DFT results

(102)-oriented tetragonal Cd3BeS4 surface [I-42m, #121], outermost layer S, subsurface Cd3BeS2, from the bulk band edges / DFT (r2SCAN) / ionization potential (IP): 6.37 eV
CaAl2O(BO3)2 [R-3c], (01-18) surface, ending in O over Al, O and O, from the bulk band edges / DFT (r2SCAN) / ionization potential (IP): 7.65 eV
TbFe3(BO3)4 [R32], (11-23) surface, ending in O (out of BO) over half a plane of B, Tb, O (out of 3 O), O, O, half a plane of Fe, BO, 2 O, half a plane of O and Fe, from the bulk band edges / hybrid DFT (HSE06) (remark: 4f levels left out) / ionization potential (IP): 7.88 eV
(010)-oriented monoclinic AgBi3S5 surface [C2/m, #12], outermost layer AgBi3S5, subsurface AgBi3S5, from the bulk band edges / DFT (r2SCAN) / ionization potential (IP): 4.93 eV
BiB2O4F [P32], (10-10) surface, ending in F (out of BiF2) over O and Bi, from the bulk band edges / hybrid DFT (HSE06) / ionization potential (IP): 8.61 eV
(100)-oriented monoclinic Ba3ScBi3 surface [P2_1/c, #14], outermost layer BaBi, subsurface Ba, from the bulk band edges / hybrid DFT (HSE06) / ionization potential (IP): 3.82 eV
(001)-oriented monoclinic MgCoP4O12 surface [C2/c, #15], outermost layer 2 O, subsurface O, from the bulk band edges / hybrid DFT (HSE06) / ionization potential (IP): 9.28 eV
Ba5SrO6 [C2/m], (010) surface, ending in Ba2O2 over BaSrO2, from the bulk band edges / hybrid DFT (HSE06) / ionization potential (IP): 3.44 eV